formula; space group; case; method; remark; result
2H-MoS2; P63/mmc; Pd-for-Mo substitution (Pd_Mo), site fraction 1/18; r2SCAN+D3(BJ); -; substitution energy 5.14 eV
CsCu3S2; P-3m1; neutral Cu-on-S antisite, 36-atom cell; DFT (PBEsol); -; "net spin moment of the cell 1 μB; largest spin moment on one atom 0.133 μB"
Mn2B; I4/mcm; Mg substituting for Mn, 1 in 16; DFT (PBEsol); doubtful: the cells may be in different spin or electronic states, so their differences needn't come from the stated change; substitution energy 2.23 eV
Hf3Ti2S2Se8; C2/m; sheet, 1 layer; rVV10; -; ionization potential 5.56 eV
InGeBr3(10-11) surface; R-3; 12.2 Å thick layer; MACE-MPA-0 (machine-learned potential); -; surface energy 0.11 J/m²
CuAu5(10-10) surface; P-62m; 17.0 Å thick layer; DFT (r2SCAN); -; work function 4.98 eV
ZnN4H8Cl2; C2/m; S-for-Cl substitution (S_Cl), site fraction 1/6; DFT (PBEsol); -; substitution energy 3.07 eV
Zn2AgSc4Mg(11-20) surface; R-3m; 4.8 Å thick layer; DFT (r2SCAN); -; "mean distance to the nearest neighbour 2.776 Å; distance between the film's outermost nuclei 3.347 Å; shortest distance between two atoms 2.704 Å"